First-principles data

* trigonal Ti2Fe3Sn (P-3m1, trigonal): r²SCAN enthalpy of formation -0.16 eV atom⁻¹